formula, space group, theory, remark, mixing enthalpy with respect to Fm-3m SnTe and Fm-3m BaTe [meV atom⁻¹]
BaSnTe2, P4/mmm, HSE06, doubtful: it includes the strain energy of another functional's geometry, 115.3